With HSE, we obtain for B4PAsSb2 (Pmm2) (P = 4 GPa) a lattice parameter a of 3.453 Å, a b lattice parameter of 3.455 Å, a unit-cell parameter c of 9.828 Å, a calculated density of 5.562 g cm⁻³, a ⟨d_NN⟩ of 2.095 Å and a d_min(P–first shell) of 2.018 Å. Calculations on HfZr3Sn2N2 (P3m1) with optB88-vdW yield an average DOS within approximately ±0.2 eV of the Fermi level of 0.435 states/eV per atom. Calculations on Ca2ZnNi2 (Immm) (-0.8% biaxial strain in the (100) plane) with HSE (remark: without LO-TO splitting) yield a highest Γ-point phonon frequency of 211 1/cm. With optB88-vdW, we obtain for Ba2OS (R-3m) a formation energy per atom of -2.74 eV/atom. Calculations on YSi2TaO8 (I-4m2) with MACE-MPA-0 (machine-learned potential) yield a volume of 11.4 Å³/atom. With r²SCAN, we obtain for Sr2Ag3In (Cm) (at 2 GPa) a lattice parameter a of 10.94 Å, a b lattice parameter of 4.875 Å, a unit-cell parameter c of 7.694 Å, a calculated density of 6.661 g cm⁻³, a ⟨d_NN⟩ of 2.961 Å and a d_min(Ag–first shell) of 2.803 Å. With GGA-PBEsol, we obtain for Ca2PdAuP2 (P-6m2) a softest optical mode frequency at q = 0 (negative if unstable) of 65.36 1/cm, a phonon resistivity ρ_ph perpendicular to c at room temperature of 10.61 uOhm cm, a total EPC strength λ of 0.250 and an electronic MFP λ_e (T = 300 K) of 14.93 nm. Calculations on Li5GaO4 (P2/m) with LDA yield a calculated lowest direct band-gap energy E_dir of 3.894 eV. With HSE, we obtain for ScIrGa2 (Cmcm) (P = 6 GPa) an average DOS within approximately ±0.2 eV of the Fermi level of 0.453 states/eV per atom. With r²SCAN, we obtain for GaAlNSb (Cc) (remark: doubtful) a hole effective mass (harmonic mean over directions) of 1.338 m_0. Calculations on TaPd2 (Immm) with LAK yield an average DOS within approximately ±0.2 eV of the Fermi level of 0.547 states/eV per atom and a ⟨v_F⟩ of 5.400 10⁵ m/s. With HSE, we obtain for Be2ZnCdS4 (Pc) a calculated band gap of 4.08 eV.